Calculated properties

La3Y3Bi3Te2Se [Cm], at 1 GPa by DFT (r2SCAN) -> lattice parameter a 7.762 Å, b lattice parameter 13.40 Å, unit-cell edge length c 7.710 Å, ρ 7.229 g cm⁻³, ⟨dNN⟩ 3.072 Å, minimum first-shell coordination distance d_min of Te 3.117 Å
Zr2As [I4/mmm] by r2SCAN+rVV10 -> density of states within about 0.2 eV of the Fermi energy 0.563 states/eV per atom
Mo3WO12 [Pm] by hybrid DFT (HSE06) -> Γ-point frequency of the computational cell's topmost phonon branch 1063 cm^-1
Re2SSeTe2 [P3m1] by r2SCAN+D3(BJ) -> volume per atom 22 Å3/atom
AlSb [F-43m], +1.5% biaxial strain in the (110) plane, other dimensions held by DFT-PBEsol -> wavenumber of the lowest-lying optical phonon at the Brillouin zone centre (negative if imaginary) 299.5 cm^-1
Hg2SSe [P-4m2] by DFT-PBEsol -> ΔE relative to I-42d 3.26 meV/atom
RbZnSb [P6_3/mmc] by DFT-PBEsol -> bulk modulus B0 28 GPa
NaH [P6_3/mmc] by hybrid DFT (HSE06) -> computed VBM–CBM gap 3.4 eV
La4Pt2CuAg5 [Fmm2] by DFT (r2SCAN) -> ρ 9.031 g cm⁻³, ⟨dNN⟩ 2.810 Å, lattice parameter a 7.529 Å, b lattice parameter 9.470 Å, unit-cell edge length c 15.97 Å, mean interatomic distance between copper and its 3 nearest neighbouring atoms 2.562 Å
Rh3Mg2In [P4/mmm] by DFT (LDA) -> density of states within about 0.2 eV of the Fermi energy 0.457 states/eV per atom
Ca2AlVO6 [Fm-3m] by DFT (LDA) (remark: doubtful: it includes the strain energy of another functional's geometry) -> ΔEf -3.2 eV per atom
Ca3Cd2As4 [C2/m] by GAM -> density of states within about 0.2 eV of the Fermi energy 0.138 states/eV per atom